Simulation summary

formula, symmetry, method, volume [Å³/atom]
CaSnTe₂, "P4/mmm, tetragonal", PBE, 33.0